{"formula": "Ca3Sc2O6", "sg": "I4/mmm", "case": "fixed Ca3Al2O6 cell", "xc": "DD-r2SCANH", "theoretical band gap [eV]": 5.6}
{"formula": "SrLaRu2Ge2", "sg": "P4mm", "case": "+6.75% shear strain between [100] and [001]", "xc": "PBEsol", "theoretical band gap [eV]": 0.0}
{"formula": "Sn2STe", "sg": "Amm2", "case": "fixed Pb2STe cell", "xc": "HSE06", "theoretical band gap [eV]": 0.4}
{"formula": "C5FeO5", "sg": "C2/c", "case": "-1% biaxial strain in the (001) plane", "xc": "GW (G0W0@r2SCAN)", "theoretical band gap [eV]": 6.3}
{"formula": "C10H4Br4N2", "sg": "Cc", "xc": "r2SCAN+D3(BJ)", "theoretical band gap [eV]": 3.4}
{"formula": "MgPd4Zn2Ga", "sg": "Cmmm", "xc": "PBEsol", "remark": "doubtful: it relaxed to a cell whose proportions differ from the given one's by over 8%", "theoretical band gap [eV]": 0.0}
{"formula": "LuTa3O9", "sg": "Pnma", "xc": "PBEsol", "theoretical band gap [eV]": 2.8}
{"formula": "MoTi2SnS8", "sg": "P3m1", "xc": "HSE06", "theoretical band gap [eV]": 0.0}
{"formula": "EuCuSCl", "sg": "P4/nmm", "xc": "r2SCAN", "theoretical band gap [eV]": 0.0}
{"formula": "RbKNaSb", "sg": "P-6m2", "xc": "SCAN", "theoretical band gap [eV]": 0.7}
{"formula": "Nb7Cr", "sg": "I4/mmm", "xc": "HSE12s", "theoretical band gap [eV]": 0.0}
{"formula": "GaIn3AlN5", "sg": "R3m", "xc": "LDA", "theoretical band gap [eV]": 0.2}
{"formula": "Al2Ga2BP5", "sg": "R3m", "case": "R3m-ordered, unlike-pair fraction 43%", "xc": "HSE06", "theoretical band gap [eV]": 1.8}
{"formula": "CO2 phase I", "xc": "DD-RSH-CAM", "theoretical band gap [eV]": 12.7}
{"formula": "Sc6Bi2SbTe3", "sg": "C2/m", "case": "-4.5% biaxial strain parallel to (001)", "xc": "HSE06", "theoretical band gap [eV]": 0.0}
{"formula": "Ca5Bi2O2", "sg": "P4/mmm", "case": "(001) in-plane biaxial strain of +3.6%, no out-of-plane cell relaxation", "xc": "RS-DDH", "theoretical band gap [eV]": 1.4}